With r2SCAN, we obtain for a neutral Ag monovacancy in KAg₂SbSe₄ in #121 (calculated in a cell of 32 atoms) a mean radial displacement of the defect's first coordination shell (positive outward) of 0.014 Å and a largest displacement magnitude among host-lattice atoms of 0.513 Å.

With r2SCAN, we obtain for a neutral W monovacancy (next to 3 Ta and 5 W) in TaW₄Mo in #164 (calculated in a cell of 36 atoms) a mean radial displacement of the defect's first coordination shell (positive outward) of -0.045 Å and a largest displacement magnitude among host-lattice atoms of 0.106 Å.

Calculations on a neutral Au monovacancy in Ti₅VAu₂ in #115 (calculated in a cell of 32 atoms) with r2SCAN yield a mean radial displacement of the defect's first coordination shell (positive outward) of 0.007 Å and a largest displacement magnitude among host-lattice atoms of 0.036 Å.

With r2SCAN, we obtain for neutral La on the Ba site in Ba₂LaTaO₆ in #148 (calculated in a cell of 30 atoms) a mean radial displacement of the defect's first coordination shell (positive outward) of -0.299 Å and a largest displacement magnitude among host-lattice atoms of 0.316 Å.

With r2SCAN, we obtain for a neutral Te vacancy in Sc6PtTe2 in P31m (27-atom cell) a mean radial displacement of the defect's first coordination shell (positive outward) of 0.025 Å and a largest displacement magnitude among host-lattice atoms of 0.195 Å.

With r2SCAN, we obtain for a neutral Zn monovacancy (site 1 of 4) in Zn₆S₅Te in #146 (calculated in a cell of 24 atoms) a mean radial displacement of the defect's first coordination shell (positive outward) of -0.106 Å and a largest displacement magnitude among host-lattice atoms of 0.358 Å.

Calculations on a neutral Ca vacancy (8-fold site) in Ca3Au4Sn in R-3m (32-atom cell) with r2SCAN yield a mean radial displacement of the defect's first coordination shell (positive outward) of 0.112 Å and a largest displacement magnitude among host-lattice atoms of 0.244 Å.

With r2SCAN, we obtain for neutral Sr on the Ti site in Sr₃TaTi₂O₉ in #164 (calculated in a cell of 45 atoms) a mean radial displacement of the defect's first coordination shell (positive outward) of 0.235 Å and a largest displacement magnitude among host-lattice atoms of 0.445 Å.

Calculations on neutral Se on the Pb site in Li₂PbGeSe₄ in #121 (calculated in a cell of 32 atoms) with PBEsol yield a mean radial displacement of the defect's first coordination shell (positive outward) of -0.001 Å and a largest displacement magnitude among host-lattice atoms of 0.275 Å.

With HSE06, we obtain for neutral Hf on the Sn site (site 1 of 2) in HfZrSn₂S₈ in #119 (calculated in a cell of 24 atoms) a mean radial displacement of the defect's first coordination shell (positive outward) of -0.021 Å and a largest displacement magnitude among host-lattice atoms of 0.075 Å.

With r2SCAN, we obtain for a neutral Ag vacancy in AgAl2Te4 in P-42m (28-atom cell) a mean radial displacement of the defect's first coordination shell (positive outward) of -0.431 Å and a largest displacement magnitude among host-lattice atoms of 0.842 Å.

With r2SCAN, we obtain for a neutral As monovacancy in Ni₉Ge₂As in #123 (calculated in a cell of 48 atoms) a mean radial displacement of the defect's first coordination shell (positive outward) of -0.027 Å and a largest displacement magnitude among host-lattice atoms of 0.069 Å.